Simulation summary

Bi2Sb2S3Te3 (space group C2/m), sheet, 1 layer | revTPSS | m<sub>e</sub>*: 0.13 m_e
LiAlSe₂ (space group No. 166), V_Se⁰ center, simulation box of 28 atoms | DFT (LDA) | average outward movement of the atoms coordinating the defect site: -0.070 angstrom | largest host-atom relaxation distance: 0.855 angstrom
akimotoite (MgSiO<sub>3</sub>), (0001) slab, t<sub>film</sub> = 13.7 Å | DFT-PBE | E<sub>surf</sub>: 0.99 J m⁻²
Ge (110) surface (space group Ia-3), H-passivated thin film, t = 7.3 Å | PBEsol+D3(BJ) | calculated bandgap: 0.63 eV